Computed values

With transition-state theory on ωB97M-V//r2SCAN+rVV10, we obtain for HfCl4 adsorbed on a full inhibitor layer of (dimethylamino)trimethylsilane (bound by SiMe3(NMe2) + H* → SiC3H9* + C2H7N; 2.7 per nm²) on OH-terminated amorphous Al2O3 (7.2 OH nm⁻²) (1.11 nm² cell) (remark: not checked against measurements; one patch of a glass that a learned potential made; the slab has a lower form; with estimated vibrations) an Arrhenius activation energy of molecular desorption at 250 °C of 1.07 eV, a log10 of the molecular desorption rate constant in s⁻¹ at 150 °C of 5.8, a log10 of the molecular desorption rate constant in s⁻¹ at 250 °C of 8.2 and a log10 of the molecular desorption rate constant in s⁻¹ at 350 °C of 9.9. Calculations on the gas-phase dissociation Sn(nBu)Cl3 → SnCl3 + nBu with PBE0-D3(BJ)//ωB97X-D3(BJ) (remark: not checked against measurements) yield a dissociation energy at 0 K of 2.73 eV. With r2SCAN+rVV10, we obtain for the reaction N-H* + Mo(NtBu)2(NMe2)2 → N-Mo(NtBu)(NHtBu)(NMe2)2* (Mo(NtBu)2(NMe2)2 = bis(tert-butylimido)bis(dimethylamido)molybdenum) on NH2/NH3-terminated AlN(0001), with NH2 on 3/4 and NH3 on 1/4 of the topmost Al atoms (1.00 nm² cell) (remark: this method missed its lab check on barriers; a lower path may exist; crowded by its periodic images; the polar slab has an unscreened field; the saddle may be that of another motion) an activation energy E_a referenced to the adsorbed state of 2.01 eV and a transition-state energy relative to the separated reactants of 1.04 eV. Calculations on the gas-phase reaction MoF3(OH)2 → MoF2(OH)2 + F with PBE0-D3(BJ) yield an interatomic distance from molybdenum to the fluorine atom of the leaving ligand in the reactant of 1.901 Å, a total Mayer-Wiberg bond order to the leaving ligand of 0.65, a relaxed force constant of the dissociating bond of 345 N/m, a Bader charge of the leaving ligand in the reactant of -0.68 e and a vertical electronic dissociation energy (unrelaxed fragments) of 485 kJ mol⁻¹.